Simulation summary

[r²SCAN] BiYO₃ (Pnma): c-axis hole mass mh,c = 1.2 mₑ, hole mass along the a-axis = 1.6 mₑ, m*h,b = 2.2 mₑ
[r²SCAN] NaCuIn2S4 (I-4): hole effective mass mh* in the (001) plane = 2.2 mₑ, c-axis hole mass mh,c = 1.3 mₑ
[r2SCAN+rVV10] C21H17AsO (P21): hole effective mass mh* at 3° from [001] = 13 mₑ, m*h,b = 43 mₑ, mh* (3° from a*) = 45 mₑ
[r2SCAN+U] BaCo2F6 (P-31m): hole effective mass mh* in the (001) plane = 36 mₑ, c-axis hole mass mh,c = 23 mₑ
[r2SCAN+U+rVV10] CsMgMnBr5 (C2/c): mh* (2° from a*) = 4.7 mₑ, hole effective mass mh* at 2° from [001] = 11 mₑ, m*h,b = 44 mₑ
[r2SCAN+rVV10] C₂H₈NBr (P2₁/m): hole effective mass at 5 degrees from the crystallographic a direction = 2.0 mₑ, m*h,b = 9.0 mₑ, mh at 5° to the (001) plane normal = 20 mₑ
[r²SCAN] tetragonal sodium gadolinium tungstate (I4̄): hole effective mass mh* in the (001) plane = 2.5 mₑ, c-axis hole mass mh,c = 15 mₑ
[r²SCAN] InRuO4 (P2/c): mh* (5° from a*) = 1.9 mₑ, hole effective mass mh* at 5° from [001] = 3.5 mₑ, m*h,b = 17 mₑ
[r²SCAN] LiBC4O8 (Pnma): m*h,b = 11 mₑ, hole mass along the a-axis = 11 mₑ, c-axis hole mass mh,c = 42 mₑ
[r2SCAN+rVV10] NpRh₂K₂Se₆ (C2/m): hole effective mass at 2 degrees from the crystallographic a direction = 1.7 mₑ, m*h,b = 3.3 mₑ, mh at 2° to the (001) plane normal = 46 mₑ
[r2SCAN+rVV10] InCs₃O₃ (C2/m): hole effective mass at 7 degrees from the crystallographic a direction = 4.1 mₑ, mh at 7° to the (001) plane normal = 7.8 mₑ, m*h,b = 9.0 mₑ
[r2SCAN+rVV10] Ag₂NaCsSe₂ (P3̄m1): hole effective mass mh* in the (001) plane = 0.32 mₑ, c-axis hole mass mh,c = 5.3 mₑ
[r2SCAN+rVV10] TlNa₃K₂Cl₆ (C2/m): hole effective mass mh* at 12° from [001] = 0.84 mₑ, mh* (12° from a*) = 2.4 mₑ, m*h,b = 5.9 mₑ
[r²SCAN] ordered Ge₀.₄₃₇₅Si₀.₅₆₂₅ (P1): hole mass mh at 23 degrees from [11̄1] = 0.26 mₑ, hole mass mh at 6 degrees from [011] = 0.29 mₑ, mh* (9° from a*) = 0.34 mₑ
[r2SCAN+rVV10] C₁₀H₁₂O₃ (P1̄): hole effective mass at 8 degrees from the crystallographic a direction = 3.5 mₑ, effective mass of holes at 22° to the ac-plane normal = 12 mₑ, mh at 5° to the (001) plane normal = 18 mₑ
[r2SCAN+rVV10] Na2MnTe2 (Ibam): c-axis hole mass mh,c = 1.5 mₑ, m*h,b = 2.5 mₑ, hole mass along the a-axis = 6.7 mₑ
[r2SCAN+rVV10] VBa₃S₅ (Pnma): m*h,b = 3.6 mₑ, c-axis hole mass mh,c = 3.8 mₑ
[r²SCAN] polar orthorhombic zirconium dioxide: hole mass along the a-axis = 1.2 mₑ, c-axis hole mass mh,c = 2.6 mₑ, m*h,b = 7.5 mₑ
[r²SCAN] EuSb₂O₄Cl (P4/mmm): hole effective mass mh* in the (001) plane = 0.69 mₑ, c-axis hole mass mh,c = 2.9 mₑ
[r²SCAN] YCrS3 (Pnma): m*h,b = 1.8 mₑ, hole mass along the a-axis = 4.5 mₑ, c-axis hole mass mh,c = 5.1 mₑ
[r²SCAN] Sr₂Cl₂Se₂O₈ (C2/m): m*h,b = 1.7 mₑ, hole effective mass at 3 degrees from the crystallographic a direction = 6.8 mₑ, mh at 3° to the (001) plane normal = 24 mₑ
[r2SCAN+U+rVV10] TiCaKBr₆ (C2/c): hole effective mass at 5 degrees from the crystallographic a direction = 5.0 mₑ, m*h,b = 14 mₑ, mh at 5° to the (001) plane normal = 21 mₑ
[r²SCAN] KCoZnH6 (P312): hole effective mass mh* in the (001) plane = 4.5 mₑ, c-axis hole mass mh,c = 19 mₑ
[r²SCAN] Sn₂OBrF (Cmme): hole mass along the a-axis = 0.65 mₑ, c-axis hole mass mh,c = 1.3 mₑ, m*h,b = 3.0 mₑ